First-principles data

Formula & Case & Theory & Remark & E$_{B}$(Hf 4f7/2) − E$_{B}$(substrate Hf 4f7/2) [eV] \\
\hline
fluorinated m-HfO$_{2}$(001) with 7.6 bridging F/nm² & surface Hf atom (bonded to 5 O and 2 F, and to O of the adsorbate; 1.4 Å below the adsorbate-free surface's top heavy atom) beside reacted hexafluoroacetylacetone (enol) (split into C5HF6O2 (on Hf) and H (on O)), adsorbed at a surface density of 0.95 × 10¹⁴ per cm² & HSE06 ΔSCF on r2SCAN+rVV10 geometries & its lab check passed, but had no case like this; one of several forms of this termination; the surface is metastable, as it has a lower form; other products may be lower; less sure for a transition metal in a compound & 0.82 \\